DFT results

When the Au(Pt) defect (site 2 of 2) in PdPt4V5 [P4/mmm] (doped with 25% gold) is calculated with TPSS, the mean density of states in a window of roughly ±0.4 eV centred on EF is 0.937 states/eV per atom.
When a neutral Mg vacancy in MgHfRh4Zn2 [P4/mmm] (32-atom cell) is calculated with vdW-DF3-opt1, the mean density of states in a window of roughly ±0.4 eV centred on EF is 0.520 states/eV per atom.
We ran LAK on GaPd3Ca2 [R-3m] and found that its mean density of states in a window of roughly ±0.4 eV centred on EF is 0.369 states/eV per atom.
We ran r2SCAN on the Sc(Zr) defect in ZrSi2 (zirconium disilicide) [Cmcm] (doped with 10% scandium) and found that its mean density of states in a window of roughly ±0.4 eV centred on EF is 0.212 states/eV per atom.
When V2TaZrGe2 [P4mm] is calculated with HSE06, the mean density of states in a window of roughly ±0.4 eV centred on EF is 0.323 states/eV per atom.
When AgTi2 [I4/mmm] is calculated with r²SCAN+SOC, the mean density of states in a window of roughly ±0.4 eV centred on EF is 0.723 states/eV per atom.
We ran r2SCAN on La2Ru3Ni [R-3m] (remark: doubtful: the average over energy may be far from the value at the Fermi level itself, and can even change the other way) and found that its mean density of states in a window of roughly ±0.4 eV centred on EF is 0.835 states/eV per atom.
When CuAg2Co [P3m1] is calculated with SOGGA, the mean density of states in a window of roughly ±0.4 eV centred on EF is 0.618 states/eV per atom, the spin polarization P close to the Fermi level is -50.94 % and the largest local magnetic moment (spin contribution) is 1.785 μB.
We ran r²SCAN+rVV10 on the Mn(Cu)^{×} defect in Zn6CuMn [P4/mmm] (periodic cell with 32 atoms) and found that its mean density of states in a window of roughly ±0.4 eV centred on EF is 0.319 states/eV per atom, its spin polarization P close to the Fermi level is -33.39 %, its net spin magnetization integrated over the cell is 17.31 μB and its largest local magnetic moment (spin contribution) is 3.794 μB.
When FePt3Ni8 [P2/m] is calculated with r²SCAN+rVV10, the mean density of states in a window of roughly ±0.4 eV centred on EF is 0.965 states/eV per atom, the spin polarization P close to the Fermi level is -66.07 % and the largest local magnetic moment (spin contribution) is 3.291 μB.
We ran LDA on BaNi2P4 [I4/mmm] (remark: doubtful) and found that its mean density of states in a window of roughly ±0.4 eV centred on EF is 0.359 states/eV per atom.
When a neutral Pt vacancy in MgScPt [Pnma] (24-atom cell) is calculated with HISS, the mean density of states in a window of roughly ±0.4 eV centred on EF is 0.484 states/eV per atom.